Computed values

[r²SCAN] Y2FeAl4Ge2 (space group #139): formation energy per atom = -0.59 eV atom⁻¹
[r²SCAN] Zr12Co6Sn (space group #204): formation energy per atom = -0.18 eV atom⁻¹
[r²SCAN] ordered Mg0.4Zn0.6 (space group #43): formation energy per atom = -0.06 eV atom⁻¹
[r2SCAN+rVV10] HgSH (space group #14): formation energy per atom = -0.13 eV atom⁻¹
[r²SCAN] ZrAuZn (space group #189): formation energy per atom = -0.53 eV atom⁻¹
[r²SCAN] Ag6In5Ga (space group #71): formation energy per atom = 0.03 eV atom⁻¹
[r2SCAN+rVV10] Ba8Bi4OF2 (space group #139): formation energy per atom = -2.05 eV atom⁻¹
[r2SCAN+rVV10] Tl3Cu2Br4Cl2 (space group I4/mmm): formation energy per atom = -0.77 eV atom⁻¹
[r²SCAN] FePt3Ga (space group #15): formation energy per atom = -0.45 eV atom⁻¹
[r²SCAN] Y4NiPd3 (space group #6): formation energy per atom = -0.77 eV atom⁻¹
[r²SCAN] SrInAlGe2 (space group P3m1): formation energy per atom = -0.41 eV atom⁻¹
[r²SCAN] HfTi2Ru (space group #123): formation energy per atom = -0.37 eV atom⁻¹
[r2SCAN+rVV10] Fr5TlBr6 (space group C2/m): formation energy per atom = -1.76 eV atom⁻¹
[r²SCAN] Hf6FeSi2 (space group #189): formation energy per atom = -0.46 eV atom⁻¹
[r²SCAN] Sc2TiAgN (space group #123): formation energy per atom = -0.94 eV atom⁻¹
[r2SCAN+rVV10] Ba3Au4Sb2 (space group C2/m): formation energy per atom = -0.92 eV atom⁻¹
[r2SCAN+rVV10] CsNaTiSe3 (space group #63): formation energy per atom = -1.42 eV atom⁻¹
[r2SCAN+rVV10] Ba3CuAg (space group #12): formation energy per atom = -0.07 eV atom⁻¹
[r²SCAN] ZrCo2Sn2 (space group #59): formation energy per atom = -0.23 eV atom⁻¹
[r²SCAN] Mg2Ag3Zn2 (space group #12): formation energy per atom = -0.13 eV atom⁻¹
[r²SCAN] ordered Ba0.5Ca0.5SnO3 (space group #26): formation energy per atom = -2.43 eV atom⁻¹
[r²SCAN] La2Ir2Ge (space group #15): formation energy per atom = -0.87 eV atom⁻¹
[r²SCAN] LiAm2RuO6 (space group #14): formation energy per atom = -2.44 eV atom⁻¹
[r²SCAN] ScRh3Al2 (space group #123): formation energy per atom = -1.11 eV atom⁻¹
[r²SCAN] V2Cr3Ge (space group #194): formation energy per atom = 0.01 eV atom⁻¹
[r²SCAN] CuAg2Zn6 (space group #65): formation energy per atom = 0.01 eV atom⁻¹
[r²SCAN] Mg3Pd12Sn (space group #123): formation energy per atom = -0.47 eV atom⁻¹
[r²SCAN] Sr3Pt7Cu2 (space group #166): formation energy per atom = -0.76 eV atom⁻¹
[r2SCAN+rVV10] C9H14O4S (space group #2): formation energy per atom = -0.33 eV atom⁻¹
[r²SCAN] LaRh6Sn4 (space group #187): formation energy per atom = -0.59 eV atom⁻¹
[r²SCAN] Mg2CuZn3 (space group #194): formation energy per atom = -0.18 eV atom⁻¹
[r²SCAN] LaTiAs (space group #129): formation energy per atom = -1.08 eV atom⁻¹